[transition-state theory on rev-vdW-DF2//r2SCAN+rVV10] amorphous SiO2 with 4.1 OH per 100 Å² of surface, reaction O-H* + Zr(NMe2)4 → O-Zr(NMe2)3* + HNMe2 (Zr(NMe2)4 = tetrakis(dimethylamido)zirconium) at a full inhibitor layer of bis(dimethylamino)dimethylsilane (bound by SiMe2(NMe2)2 + H* → SiC4H12N* + C2H7N; 2.1 per nm²), less one molecule per cell,, 1.45 nm² cell, gas at 10 Pa (remark: not checked against measurements; an upper limit; one patch of a glass that a learned potential made; the reference layer relaxed to a lower form; the slab has a lower form; with estimated vibrations): Arrhenius desorption energy E_des of the gaseous product, T = 250 °C = 0.46 eV, base-10 logarithm of the product desorption rate constant in s⁻¹ at 250 °C = 13.0, log10 of the reactive sticking coefficient at 250 °C = 0.0